First-principles data

## Ta4CrCo7 (C2), middle pair
PBEsol results
d_min(Cr–Cr): 4.111 Å

## Pd4CrCu11 (Pmmm), middle pair
r2SCAN results
d_min(Cr–Cr): 3.690 Å